Calculated properties

Within HSE06 hybrid DFT, oxygen replacing nitrogen paired with carbon replacing silicon in beta-Si₃N₄ (charge 0, spin 1/2, on the N site with 3 Si at a mean 1.73 Å, about Cs symmetry) is found to have a summed spin population Σρ(C) of 0.64 electrons, a summed spin population Σρ(N) of 0.24 electrons, a summed spin population Σρ(O) of 0.00 electrons and a summed spin population Σρ(Si) of 0.11 electrons.

Within PBEsol on HSE06 geometries, a hydrogen interstitial in 3C-SiC (3C polytype, charge 0, spin 1/2, about Cs symmetry) (remark: this charge is never the stable one; the cell is far too small for this state) is found to have a summed spin population Σρ(C) of 0.25 electrons, a summed spin population Σρ(H) of 0.01 electrons and a summed spin population Σρ(Si) of 0.73 electrons.

Nitrogen replacing oxygen paired with carbon replacing oxygen in alpha-quartz SiO₂ (charge 0, spin 1/2, about C1 symmetry) was studied in DD-PBE0 on HSE06 geometries, where its summed spin population Σρ(C) equals 0.69 electrons, its summed spin population Σρ(N) equals 0.16 electrons, its summed spin population Σρ(O) equals 0.08 electrons and its summed spin population Σρ(Si) equals 0.06 electrons.

A vacancy on the oxygen sublattice paired with carbon replacing oxygen in HfZrO₄ (Pc) (polar orthorhombic phase, Hf and Zr in alternate (001) planes, charge +3, spin 1/2, on the O site with 1 Hf and 2 Zr at a mean 2.11 Å and the O site with 2 Hf and 1 Zr at a mean 2.11 Å, about C1 symmetry) was studied in DD-PBE0 on HSE06 geometries, where its summed spin population Σρ(C) equals 0.65 electrons, its summed spin population Σρ(Hf) equals 0.07 electrons, its summed spin population Σρ(O) equals 0.21 electrons and its summed spin population Σρ(Zr) equals 0.07 electrons.

A carbon interstitial paired with a substitutional zinc atom in diamond cubic Si (charge -1, spin 1/2, about C2v symmetry) was studied in DD-PBE0 on HSE06 geometries (remark: a lower, rearranged state exists), where its summed spin population Σρ(C) equals 0.51 electrons, its summed spin population Σρ(Si) equals 0.48 electrons and its summed spin population Σρ(Zn) equals 0.01 electrons.

C on O's site in monoclinic ZrO2 (P21/c) (charge -1, spin 1/2, on the O site with 4 Zr at a mean 2.21 Å, about C1 symmetry) was studied in PBEsol on HSE06 geometries (remark: this charge is never the stable one), where its summed spin population Σρ(C) equals 0.64 electrons, its summed spin population Σρ(O) equals 0.23 electrons and its summed spin population Σρ(Zr) equals 0.13 electrons.

A substitutional oxygen atom in cubic diamond (C) (charge -1, spin 1/2, about Cs symmetry) was studied in PBEsol on HSE06 geometries, where its summed spin population Σρ(C) equals 0.91 electrons and its summed spin population Σρ(O) equals 0.09 electrons.

Carbon replacing oxygen in B1 MgO (charge 0, spin 1, about D3d symmetry) was studied in r2SCAN on HSE06 geometries, where its summed spin population Σρ(C) equals 1.44 electrons, its summed spin population Σρ(Mg) equals 0.25 electrons and its summed spin population Σρ(O) equals 0.31 electrons.